First-principles data

Within DFT-r2SCAN, orthorhombic CuIrMoW (Pmm2) (-1% [010] uniaxial strain) is found to have a maximum distance from Mo to its first-shell neighbors of 2.851 angstrom and an average strain perpendicular to the loading direction of 0.289 %.